Simulation summary

Within RPBE, Hf3ZrO8 (P1, triclinic) (remark: doubtful: it includes the strain energy of another functional's geometry) is found to have a HfO2–ZrO2 mixing energy (P21/c endmembers as reference) of -0.526 meV per atom.
HZO (Pc, monoclinic) was studied in MACE-MPA-0 (machine-learned potential), where its HfO2–ZrO2 mixing energy (P21/c endmembers as reference) equals 1.570 meV per atom.